Computed values

| compound | space group | system | theory | remark | change in the relaxed work of separation per Sc atom (its segregation energy from the crystal to the new surface, negative if it embrittles) [eV] | relative change in the relaxed work of separation (from the pure crystal's) [%] | relaxed work of separation (both faces together) [J/m²] |
|---|---|---|---|---|---|---|---|
| cubic titanium mononitride | No. 225 | (100) cleavage through a layer of substitutional Sc on Ti sites, Sc coverage 2.79 nm⁻², i.e. 1 per 4 surface primitive cells, neutral supercell, 2.12 Å interplanar spacing at the cut, both fracture faces terminated by Ti and N | PBEsol on rescaled r2SCAN geometries | not checked against measurements | -0.35 | -5.3 | 2.82 |